Simulation summary

Crystal & Symmetry & Method & Real part of the dielectric function at 633 nm & Imaginary permittivity ε″ at 633 nm \\
\hline
YCu₃V₄O₁₂ & C2/m & r²SCAN+U & 4.7 & 3.8 \\
Sc₃Rh₂In & P4/mmm & r²SCAN & 0.26 & 14 \\
CoInSn₂Te & P4/mmm & r²SCAN+rVV10 & 26 & 33 \\
Sr₃LaAg₄ & P4/mmm & r²SCAN & -1.5 & 7.6 \\
TaW₄Mo₅ & P4/mmm & r²SCAN & -1.3 & 25 \\
LaPt5 & P6/mmm & r²SCAN & -6.1 & 26 \\
SrCu₃Zn₂ & Cmcm & r²SCAN & -16 & 14 \\
Ca₃PtAl₃Si₂ & P6̄2m & r²SCAN & 6.6 & 22 \\